Calculated properties

Compound & Space group & Theory & Result \\
\hline
SrFeGe2 & P21/m & DFT (r2SCAN) & maximum local magnetic moment 2.70 μ_B; magnetization 0.00 T; magnitude of the spin polarization at the Fermi level 0.00 %; E(lowest non-FM order) − E(FM) -43 meV per magnetic atom \\
Sr2ZrGe4O12 & P4/nbm & DFT (r2SCAN) & incompressibility 131 GPa \\